tetragonal TiCoNiAl (P4/nmm) / hybrid DFT (HSE06) / mean density of states in a window of roughly ±0.4 eV centred on E_F 0.521 states/eV per atom